PBEsol + dilute-defect thermodynamics predicts that tetragonal Al₃Nb [I4/mmm, no. 139] (tetragonal D0_22, Al excess of 0.2 at.%) (remark: the same calculation in r2SCAN missed its lab check on diffusion in compounds; a lower path may exist) has an effective activation energy at 300 °C of diffusion by the Nb vacancy, formation plus migration (in the basal plane) of 4.36 eV and an effective activation energy at 300 °C of diffusion by the divacancy, formation plus migration (in the basal plane) of 4.89 eV.